HSE06 predicts that a substitutional germanium dopant next to interstitial carbon (Ge<sub>C</sub>–C<sub>i</sub>) in carbon (space group #227) (charge +1, spin 1/2, about C1 symmetry, nucleus: C with 3 C at 1.30 to 1.44 Å, part of the defect and with the most spin) has a smallest-magnitude principal value of the ¹³C hyperfine tensor of 44.6 MHz, a ¹³C hyperfine principal value A<sub>2</sub> (intermediate in magnitude) of 47.7 MHz, a principal ¹³C hyperfine coupling constant of largest magnitude of 234 MHz and a core-polarization contribution to the ¹³C isotropic hyperfine coupling constant of -72.7 MHz.
HSE06 predicts that As substitutional at the W site of freestanding single-layer 2H-WS<sub>2</sub> has a maximum stable charge state of 1 e and a lowest stable charge state of -1 e.
r2SCAN + one-dimensional multiphonon theory with HSE06 coupling gives Li on Al's site in wurtzite AlN (space group P63mc) (net spin 3 μB at charge +1 and 2 μB at charge 0, in a metastable form at charge 0) (remark: the spin is unsure; the carrier changes its orbital on the way; such values missed their lab check badly, and real capture can be far faster) a hole capture cross-section σ<sub>p</sub> at 300 K via direct multiphonon emission, defect charge q = 0 before capture of 6.4e-16 cm².
DD-PBE0 on HSE06 geometries gives an aluminum dopant on a zirconium site next to a fluorine dopant on an oxygen site (AlZr–FO) in HZO (space group #7) (polar orthorhombic phase, Hf and Zr in alternate (001) planes, charge -1, spin 1/2, on the O site with 1 Hf and 2 Zr at a mean 2.11 Å, about C1 symmetry, nucleus: Zr with 7 O at 2.06 to 2.29 Å, 3.49 Å from the atom with the most spin) (remark: not checked against measurements) a ⁹¹Zr quadrupole coupling constant C<sub>Q</sub> of -19.0 MHz.
GGA-PBEsol gives Ni_4 cluster on β-Si<sub>3</sub>N<sub>4</sub>(10-10) with 4.5 NH<sub>2</sub> and 4.5 NH groups per nm² (lowest-lying isomer found, unreacted with the support) (remark: the same calculation in r2SCAN+rVV10 missed its lab check; an atom lies within the surface) a formation energy per atom relative to the bulk metal of 2.09 eV and an energy released per atom on forming the adsorbed cluster from free gas-phase atoms (positive if exothermic) of 3.37 eV.
PBEsol on r2SCAN geometries gives molybdenum diffusion by exchange with a vacancy in OsAl (space group #221) (from Mo_Os plus V_Os, ground-state pair has Mo moved to the Al sublattice, rich-limit chemical potentials from the elements or vanishing vacancy formation energy, competing compounds neglected) (remark: the same calculation in r2SCAN missed its lab check; an upper bound; diffusion in real samples may be far faster) a Q with thermal equilibrium vacancies (Os-rich limit) of 4.17 eV and a Q with thermal equilibrium vacancies (Al-rich limit) of 3.47 eV.
GGA-PBEsol gives HfO<sub>2</sub> (Pbcn, SG 60) with barium at 6.25% of cation sites, charge neutrality being kept by oxygen vacancies at 3.12% of oxygen sites (polar-phase (111) in-plane lattice, ε<sub>∥</sub> = +2%, this phase in its lowest-energy epitaxial orientation, single quasirandom Hf<sub>30</sub>Ba<sub>2</sub>O<sub>62</sub> supercell) (remark: not checked against measurements) a relative energy (polar Pca2_1 film = 0) of 48.4 meV per formula unit.
HSE06 (partly with r2SCAN force constants) + T-matrix and Boltzmann transport predicts that a tin dopant on a carbon site (SnC) in 3C-silicon carbide (space group #216) (charge state +3, 3 unpaired electrons, free-carrier scattering neglected, defect concentration 1 × 10²⁰ cm⁻³) (remark: the same calculation in r2SCAN missed its lab check on dopants that give free carriers; the defect's scattering is probably a little low; leaves out scattering by the defect's spin or reorientation; may not be converged in the phonon mesh; from a small supercell, whose images affect the defect strongly) has a lattice thermal conductivity κ<sub>L</sub> at 300 K including only the force-constant perturbation of the defect of 252 W/mK.
RPBE at r2SCAN's lattice gives a cadmium dopant on a gallium site next to a nitrogen dopant on a phosphorus site (CdGa–NP) in 3C-gallium phosphide (charge -1, C3v symmetry, local vibrational mode: the 2nd highest of 2) an ω<sub>harm</sub> (64-site cell, 1 k-point) of 443 1/cm.
rev-vdW-DF2 gives the band of the O-H stretch of hydrogen-bonded OH bonded to Si (one mode per cell) at the reacting site after the step O-Ru(C5H5)* + H2O + H2O → O-Ru(OH)* + CpH + H2O (earlier: RuCp2 binds at O-H and loses Cp as CpH) on α-cristobalite SiO2(101) with 4.9 single silanols per nm² (1.6 nm² cell) (remark: the product may have lower forms) a mean bond distance of the stretching bonds of 0.999 angstrom.
r2SCAN + T-matrix and Boltzmann transport predicts that a palladium dopant on a gallium site (PdGa) in monoclinic gallium oxide (q = +1 defects on Ga(oct) sites at 1E20/cm³, excl. free-carrier scattering) (remark: this method missed its lab check on dopants that give free carriers; the defect's scattering is probably a little low; the longest shear waves are probably too slow) has a mode-averaged phonon-defect scattering rate at ν = 1 THz of 0.14 ns⁻¹.
GGA-PBEsol predicts that Cl randomly substituted for Mo in molybdenum (space group #229) (concentration of 3.0 per 100 host sites) has a root-mean-square displacement of atoms from their ideal lattice positions of 0.08 angstrom and a largest eigenvalue of the strain tensor relative to the volume-matched perfect crystal, in any cell, accurate to within 2 points of 0.1 %.